| formula | space group | system | functional | result |
|---|---|---|---|---|
| cubic TaPt3 | Pm-3m, no. 221 | - | GGA-PBEsol | intrinsic resistivity at 300 K 59 μΩ·cm |
| La2Hf2O7 | C2/m | on the lattice of La2Ti2O7 | GW (G0W0 from r2SCAN) | calculated E_g^dir 5.388 eV |
| delafossite AgAlO2 | R-3m | -0.75% uniaxial strain along [1-100] | PET-OMAD-S (machine-learned potential) | E_strain 0.550 meV per atom; uniaxial stress (tension positive) -2.094 GPa |
| orthorhombic HgCdZn2Se4 | Pmm2, no. 25 | - | GGA-PBEsol | G_Hill 20.16 GPa; polycrystalline Young's modulus (Hill) 54.17 GPa; Poisson's ratio ν_H in the Hill approximation 0.344; aggregate compressional wave velocity V_P 3.684 km/s; aggregate shear-wave velocity V_S 1.797 km/s |